Calculated properties

Crystal; Space group; Theory; Remark; Bulk modulus [GPa]
CoFeB₂; Amm2, no. 38; HSE; doubtful; 240